First-principles data

1. aqueous conversion of [Ce(C2H4NO2)(H2O)6]²⁺ (dodecahedral, doublet, ligand bound by 1 O on N and 1 carbonyl O, protonated at amide N) to [Ce(C2H4NO2)(H2O)7]²⁺ (capped square antiprismatic, doublet, ligand bound by 1 O on N and 1 carbonyl O, protonated at amide N), balanced by liquid water; ligand, in any protonation state: acetohydroxamate: r2SCAN-D4/SMD//B3LYP-D4 with no outer waters (remark: not checked against measurements; Ce's f orbital was held fixed, which can move it by several kJ/mol) standard Gibbs free energy change at 25 °C -2.0 kJ mol⁻¹
2. CH4 on β-Si3N4(0001) with 6.0 Si-H and 6.0 NH per nm², non-dissociative adsorption, θ = 0.67 nm⁻²: r2SCAN+rVV10 (remark: not checked against measurements) adsorption energy E_ads (negative = exothermic) -0.17 eV